DFT results

Q: What does DFT-PBE give for AlAg(1 0 0) (space group P2/m) (8.6 Å film)?
A: The surface energy is 0.90 J/m2.

Task: estimate the DFT-PBE result for the (010) surface of WMo (space group Cmmm) (18.0 Å film).
Answer: surface energy 2.99 J/m2

Task: estimate the EAM (force field) result for CoFe$_4$(1 0 0) (space group C2/m) (10.4 Å film).
Answer: surface energy 1.65 J/m2

Q: What does DFT-PBEsol give for Sn$_2$CuZr(1 0 0) (space group P4/nmm) (6.2 Å film)?
A: The surface energy is 1.44 J/m2.

In the lab, TiO2 (rutile, P42/mnm) shows a mean surface energy of 2.2 J/m² (calorimetry).
Task: estimate the DFT (LDA) result for the (10-11) surface of TiO2 (space group P3221) (7.8 Å film).
Answer: surface energy 0.33 J/m2

Task: estimate the DFT-PBEsol result for PdFe(11$\bar{2}$0) (space group R$\bar{3}$m) (4.0 Å film).
Answer: surface energy 2.06 J/m2

Task: estimate the DFT-PBE result for CuSrBaO$_2$Br(11$\bar{2}$0) (space group R3m) (4.1 Å film).
Answer: surface energy 0.46 J/m2

Task: estimate the PBE+D4 result for Al$_2$InPAs$_2$(0 1 0) (space group Cm) (8.1 Å film) (remark: doubtful: it includes the strain energy of another functional's geometry).
Answer: surface energy 0.88 J/m2

In experiments on Zr (α (hcp), P63/mmc), the mean surface energy is 1.9 J/m².
Task: estimate the MEAM (force field) result for α-Zr(10$\bar{1}$1) (9.9 Å film).
Answer: surface energy 2.41 J/m2

Q: What does DFT-PBEsol give for FeB-type HfSi(1 0 0) (space group Pnma) (6.8 Å film)?
A: The surface energy is 2.67 J/m2.

Q: What does MACE-MPA-0 (machine-learned potential) give for NiCoGeSi(1 0 0) (space group P2$_1$) (13.7 Å film)?
A: The surface energy is 1.01 J/m2.

Q: What does rev-vdW-DF2 give for the (010) surface of HfMo (space group Cmmm) (9.8 Å film) (remark: doubtful: it includes the strain energy of another functional's geometry)?
A: The surface energy is 1.89 J/m2.